Q: What does optB88-vdW on rev-vdW-DF2 geometries give for an ordered monolayer of the sulfonic acid C4H10O3S (R-SO3H → RSO3* + ½ H2, R = butyl) on bare Co(0001) surface (coverage 3.81 molecules nm⁻², 1 per surface cell) (remark: not checked against measurements; uncertain by about 0.2 μB)?
A: The change in slab spin moment due to the molecular overlayer (ferromagnetic state) is 0.0 μB per molecule.